First-principles data

Crystal  Space group  Theory  Formation energy [eV per atom]
Ta3Al3Bi4  P3m1, No. 156  r²SCAN+rVV10  -0.09